Calculated properties

With r²SCAN+rVV10, we obtain for PbGeTeO6 (No. 149) a mean electron mass of 0.43 electron masses.